Mn4CoIr7Al4 in P-43m, cubic was studied in DFT (PBEsol), where its density equals 13.62 g/cm³, its mean distance to the nearest neighbour equals 2.553 Å, its lattice constant a equals 5.955 Å and its mean distance from the Ir site to its 8 nearest neighbours equals 2.585 Å.